Compound & System & Theory & Remark & Result \\
\hline
non-centrosymmetric orthorhombic Pca21 ZrO$_2$ co-substituted with N on 1.56% of the anion positions and H on 1.56% of the anion positions & unstressed Zr$_{32}$O$_{62}$NH supercell, single-domain, long axis labelled 1, positive 3 along the polarization relative to the fluorite parent phase & DFT-r2SCAN & not checked against measurements & elastic stiffness coefficient c11 (Voigt notation) 359 GPa; elastic stiffness coefficient c22 (Voigt notation) 386 GPa; elastic stiffness coefficient c33 (Voigt notation) 384 GPa; elastic stiffness coefficient c23 (Voigt notation) 128 GPa; elastic stiffness coefficient c13 (Voigt notation) 106 GPa; elastic stiffness coefficient c12 (Voigt notation) 137 GPa \\
amorphous In-Ga-Zn-O (In:Ga:Zn = 1:3:6) & Zn atom (bonded to 4 O; 2.69 Å from the defect) at interstitial H (charge -1; as a hydroxyl; nearest metals Zn at 2.4 Å, In at 2.6 Å, Ga at 2.6 Å, Ga at 2.6 Å and Zn at 2.7 Å) & LAK on r²SCAN geometries & such values missed their lab check; a learned potential made the glass; metals trap two of the electrons, and in HSE06 such forms are almost never as stable as charge +1; the sign means little, as η is near 1 & ⁶⁷Zn quadrupole coupling C_Q (eQV_zz/h) 14.3 MHz \\
one P atom on free-standing monolayer 1H-MoS$_2$ with two S vacancies, one in each face and as close as they can be & - & r²SCAN+rVV10 & barely checked against measurements & E$_b$ (most stable site, vs. free atom, positive when bound) 4.58 eV; energy of the most stable site referenced to the pristine-sheet adatom -3.79 eV \\
amorphous-phase In$_2$O$_3$ & O atom (bonded to 4 In; to 3 In without the defect; 3.95 Å from the defect) at interstitial H (charge -1; as a hydroxyl; nearest metals In at 2.5 Å, In at 2.6 Å, In at 2.6 Å, In at 2.7 Å and In at 3.0 Å) & HSE06 on r²SCAN geometries & such values missed their lab check; a learned potential made the glass; it may ionize in a larger cell; metals trap two of the electrons, and in HSE06 such forms are almost never as stable as charge +1; includes a lasting rearrangement of the glass & ¹⁷O quadrupolar coupling constant C_Q -3.59 MHz \\
β-gallia & defect pair of a carbon-on-oxygen substitution and a nitrogen-on-oxygen substitution, defect charge +1, O site with CN = 3, C1 point symmetry & RPBE at r²SCAN's lattice & - & C–N bond length at the defect 1.306 Å \\
reaction Ti(CH3)2Cp2(g) + 11 AlH3(N(CH3)3)(g) → Al3Ti(s) + AlCp(g) + 7 AlH2(CH3)(g) + 11 N(CH3)3(g) + 9/2 H2(g) & - & RPBE//rev-vdW-DF2 & this method missed its lab check, putting depositions too far uphill & ΔE$_{elec}$ of reaction 0.91 eV; Gibbs free energy of reaction at 200 °C and 1 bar partial pressure of each gas -8.04 eV; Gibbs free energy of reaction at 300 °C and 1 bar partial pressure of each gas -9.84 eV; Gibbs free energy of reaction at 400 °C and 1 bar partial pressure of each gas -11.62 eV \\
C-type yttrium(III) oxide & defect pair of a silicon-on-yttrium substitution and a zirconium-on-yttrium substitution, charge 0, on the Y site with 6 O at 2.25 to 2.33 Å, atom: O with 1 Zr at 2.06 Å and 2 Y at 2.18 to 2.20 Å, 2.1 Å from the defect & PBEsol ΔSCF on r²SCAN geometries & such values missed their lab check & O 1s core-level binding energy shift from the defect-free crystal -0.35 eV \\
reaction Ni(Me-amd)2* → Ni(CH3NC(CH3)NCH2)(Me-amd)* + H* on Ni/Si-terminated NiSi(111) precovered with 2.6 N(CH3)2 per nm² & 1.54 nm² cell, Me-amd: N,N'-dimethylacetamidinate & harmonic transition-state theory on optB88-vdW//rev-vdW-DF2 & the same calculation in rev-vdW-DF2 missed its lab check on clean surfaces' barriers; the surface itself rearranges; the layer rearranges into a higher form than its reference, and a lower one may exist; only an estimate, as no saddle converged; may be too fast, as any rise to the separated fragments isn't counted & decadic logarithm of the reactive sticking coefficient at 300 °C in the absence of blocking by the layer 0.0 \\
Si–N bond cleavage in SiF$_3$-N(CH$_3$)SiH$_3$ (a cluster model of SiCN) by OH⁻ in aqueous solution & microsolvated by 3 extra waters, 1 mol/L etchant, associative route & r²SCAN-D4/SMD//B3LYP-D4 & this method missed its lab check; the change with temperature is unreliable; ωB97M-V's Si-N barriers are far below those from measured etch rates & log10 of the per-bond transition state theory rate in s⁻¹ at 80 °C in 1 M etchant 6.1 \\
amorphous oxide of In and Ga in the atomic ratio 1:5 & O atom (neighbours Ga at 1.93 Å (which has 5 O), Ga at 1.96 Å (4 O), In at 2.10 Å (6 O), In at 2.28 Å (6 O); 3.58 Å from the defect) at an O vacancy (charge +2; the missing O was bonded to 3 Ga; nearest metals Ga at 1.6 Å, Ga at 2.4 Å, Ga at 3.1 Å, In at 3.3 Å and Ga at 3.6 Å), 1 eV broadening applied, energy calibrant: measured ZnO peak & r²SCAN with half a core hole & not checked against measurements; a learned potential made the glass; includes a lasting rearrangement of the glass & O K-edge absorption cross section at the 1st of 4 peaks 1.15 Mb; O K-edge absorption cross section at the 2nd of 4 peaks 0.97 Mb; O K-edge XANES peak cross-section (peak 3 of 4) 0.88 Mb; oxygen K-edge X-ray absorption cross section at peak 4 of 4 0.46 Mb \\
the aqueous cleavage of the Zr-N bond of ZrF3-NHZr(OH)3 (a cluster model of the oxidised surface of a nitride of Zr) by HF with H3O⁺ & 3 further explicit waters, etchant at 1 mol/L, its parts already together, a path on which the metal first binds the new group & r²SCAN-D4/SMD//B3LYP-D4 & this method missed its lab check; includes the metal's uptake of water; the metal may hold too few waters; forms with a further bridge, which can be much lower, were left out & Gibbs free energy change ΔG on going from the separated reactants to the second TS (Zr–N scission) at 25 °C -178.6 kJ mol⁻¹; G$_{rel}$ of the product complex (25 °C, reference: infinitely separated reactants) -293.4 kJ mol⁻¹ \\
antipolar orthorhombic (Pbca) ZrO2 with La on 6.25% of the cation sites and Nb on 6.25% of the cation sites & clamped to the polar phase's (001) plane at +2% biaxial strain, in its own lowest orientation, one quasi-random Zr28La2Nb2O64 cell & DFT (LDA) & not checked against measurements & relative energy with respect to the ferroelectric Pca2_1 film -16.2 meV per formula unit \\